{"formula": "amorphous In-Zn-O with In:Zn = 1:1", "case": "O atom (bonded to 3 In and 1 Zn; 2.85 Å from the defect) at interstitial H (charge -1; as H on metal; nearest metals In at 1.7 Å, In at 1.9 Å, In at 2.7 Å, In at 2.8 Å and In at 3.4 Å)", "xc": "r2SCAN", "remark": "not checked against measurements; a learned potential made the glass; usually not the lowest form at this charge; without the cell's charged background, about 0.2 eV higher per unit of positive charge; with the core hole its sign may differ", "initial-state O 1s binding-energy shift (relative to its element's mean in the defect-free film) [eV]": 0.08, "initial-state O 1s binding-energy shift (relative to the same atom without the defect) [eV]": -0.04}
{"formula": "amorphous In-Ga-O with In:Ga = 3:1", "case": "O atom (bonded to 1 In and 2 Ga; 3.18 Å from the defect) at an O vacancy holding one H (charge +1; as H on metal; the missing O was bonded to 3 In and 1 Ga; nearest metals In at 2.1 Å, In at 2.4 Å, In at 2.5 Å, Ga at 3.2 Å and Ga at 3.4 Å)", "xc": "r2SCAN", "remark": "not checked against measurements; a learned potential made the glass; includes a lasting rearrangement of the glass; without the cell's charged background, about 0.2 eV higher per unit of positive charge; with the core hole its sign may differ", "initial-state O 1s binding-energy shift (relative to its element's mean in the defect-free film) [eV]": 0.26, "initial-state O 1s binding-energy shift (relative to the same atom without the defect) [eV]": 0.22}
{"formula": "amorphous phase of In-Ga-Zn-O with 5:1:6 cation stoichiometry", "case": "O atom (bonded to 1 In and 3 Zn; 3.07 Å from the defect) at an O vacancy (charge 0; the missing O was bonded to 1 In, 1 Ga and 2 Zn; nearest metals Ga at 1.5 Å, In at 2.0 Å, Zn at 2.1 Å, Zn at 2.8 Å and Zn at 2.9 Å)", "xc": "r2SCAN", "remark": "not checked against measurements; a learned potential made the glass; with the core hole its sign may differ", "initial-state O 1s binding-energy shift (relative to its element's mean in the defect-free film) [eV]": -0.18, "initial-state O 1s binding-energy shift (relative to the same atom without the defect) [eV]": -0.15}
{"formula": "amorphous phase of In-Ga-Zn-O with 2:2:1 cation stoichiometry", "case": "O atom (bonded to 1 In, 1 Ga and 1 Zn; to 1 In, 2 Ga and 1 Zn without the defect; 4.00 Å from the defect) at interstitial H (charge -1; as a hydroxyl; nearest metals Ga at 2.4 Å, In at 2.6 Å, In at 2.7 Å, In at 3.2 Å and In at 3.2 Å)", "xc": "r2SCAN", "remark": "not checked against measurements; a learned potential made the glass; metals trap two of the electrons, and in HSE06 such forms are almost never as stable as charge +1; includes a lasting rearrangement of the glass; without the cell's charged background, about 0.2 eV higher per unit of positive charge; with the core hole its sign may differ", "initial-state O 1s binding-energy shift (relative to its element's mean in the defect-free film) [eV]": -0.20, "initial-state O 1s binding-energy shift (relative to the same atom without the defect) [eV]": -0.24}
{"formula": "Ga2O3 in the amorphous phase", "case": "O atom (neighbours Ga at 1.95 Å (which has 4 O), Ga at 1.95 Å (3 O), Ga at 1.96 Å (5 O); 2.04 Å from the defect) at an O vacancy holding one H (charge -1; as H on metal; the missing O was bonded to 3 Ga; nearest metals Ga at 1.7 Å, Ga at 1.8 Å, Ga at 2.5 Å, Ga at 3.0 Å and Ga at 3.7 Å)", "xc": "r2SCAN", "remark": "not checked against measurements; a learned potential made the glass; metals trap two of the electrons, and in HSE06 such forms are almost never as stable as charge +1; without the cell's charged background, about 0.2 eV higher per unit of positive charge; with the core hole its sign may differ", "initial-state O 1s binding-energy shift (relative to its element's mean in the defect-free film) [eV]": -0.02, "initial-state O 1s binding-energy shift (relative to the same atom without the defect) [eV]": -0.54}
{"formula": "amorphous phase of In-Ga-Zn-O with 2:1:2 cation stoichiometry", "case": "O atom (bonded to 1 In and 3 Zn; 3.06 Å from the defect) at an O vacancy (charge +2; the missing O was bonded to 2 In and 2 Zn; nearest metals Zn at 1.8 Å, In at 2.3 Å, Zn at 2.9 Å, In at 2.9 Å and Zn at 3.2 Å)", "xc": "r2SCAN", "remark": "not checked against measurements; a learned potential made the glass; without the cell's charged background, about 0.2 eV higher per unit of positive charge; with the core hole its sign may differ", "initial-state O 1s binding-energy shift (relative to its element's mean in the defect-free film) [eV]": 0.17, "initial-state O 1s binding-energy shift (relative to the same atom without the defect) [eV]": 0.30}
{"formula": "amorphous phase of In-Ga-Zn-O with 2:1:1 cation stoichiometry", "case": "O atom (bonded to 2 Ga and 2 Zn; 3.39 Å from the defect) at interstitial H (charge -1; as a hydroxyl; nearest metals Ga at 2.4 Å, Ga at 2.7 Å, In at 2.7 Å, Ga at 2.8 Å and Ga at 3.1 Å)", "xc": "r2SCAN", "remark": "not checked against measurements; a learned potential made the glass; the structure isn't a minimum in HSE06; it may ionize in a larger cell; metals trap two of the electrons, and in HSE06 such forms are almost never as stable as charge +1; without the cell's charged background, about 0.2 eV higher per unit of positive charge; with the core hole its sign may differ", "initial-state O 1s binding-energy shift (relative to its element's mean in the defect-free film) [eV]": 0.34, "initial-state O 1s binding-energy shift (relative to the same atom without the defect) [eV]": -0.07}
{"formula": "InGaZnO4 in the amorphous phase", "case": "O atom (bonded to 1 In, 1 Ga and 1 Zn; 2.80 Å from the defect) at an O vacancy holding two H (charge 0; as two H on metals; the missing O was bonded to 2 In, 1 Ga and 1 Zn; nearest metals In at 2.1 Å, Zn at 2.2 Å, Ga at 2.3 Å, In at 2.6 Å and Zn at 3.0 Å)", "xc": "r2SCAN", "remark": "not checked against measurements; a learned potential made the glass; with the core hole its sign may differ", "initial-state O 1s binding-energy shift (relative to its element's mean in the defect-free film) [eV]": -0.25, "initial-state O 1s binding-energy shift (relative to the same atom without the defect) [eV]": 0.00}